Calculated properties

According to BEEF-vdW, the (010) facet of potassium tetrafluoromanganate(III) (P21/c, #14) (d_slab = 11.5 Å) has a calculated band-gap energy of 1.29 eV. According to DFT-HSE06, a thin (100)-oriented layer of Al3PdSr (≈13 Å thick, Al → Mg substitution at the outermost Al sites) has a calculated band-gap energy of 0.00 eV.